Calculated properties

r2SCAN on r2SCAN+rVV10 geometries gives a surface Mo atom (bonded to 10 Mo, and to Ga of the adsorbate; 0.1 Å below the adsorbate-free surface's top heavy atom; one of 3 alike) beside reacted GaEt3 (split into C4H10Ga (on Mo) and C2H5 (on Mo)) on clean Mo(110) surface (θ = 0.89 nm⁻²) (remark: other products may be lower) a Q$_{Bader}$ of Mo (ground state) of -0.05 e, a final-state partial charge on Mo from Bader analysis, including the charge of the core hole of -0.51 e and a highest minus lowest initial-state Mo 3d5/2 core-level shift (CLS) among like atoms of 0.30 eV.